Calculations on ZrTiH₂ (space group Pm) ((001)-plane biaxial strain: -1.5%) with PET-MAD-S 1.6 (machine-learned potential) yield an average volume per atom of 11.3 Å³ per atom.